Calculated properties

With r²SCAN+rVV10, we obtain for the etch step *Ru + *F → RuF(g) (the Ru is an adatom, and takes F from the terrace) on RuAl(110), terrace coverage 1.0 F/nm² (surface unit cell of 1.00 nm²) (remark: r2SCAN+rVV10's magnetism here may be an artefact) a Bader charge of the reacting Al atom at the transition state of 2.00 e, a Bader charge of the reacting Ru atom at the transition state of -0.13 e and a Bader charge of the reacting F atom at the transition state of -0.72 e.
Calculations on the ligand transfer F* + Si(CH3)3(NMe2) → NMe2* + SiF(CH3)3, which hands NMe2 to a top Al atom (originally bonded to 2 O and 2 F) on amorphous Al2O3 with 7.2 F/nm² (surface unit cell of 1.11 nm²) with r²SCAN+rVV10 (remark: one patch of a glass that a learned potential made; the surface is metastable, as it has a lower form) yield a Bader charge of the reacting Al atom at the transition state of 2.59 e, a Bader charge of the reacting F atom at the transition state of -0.91 e, a Bader charge of the reacting Si atom at the transition state of 2.98 e and a Bader charge of the reacting N atom at the transition state of -1.43 e.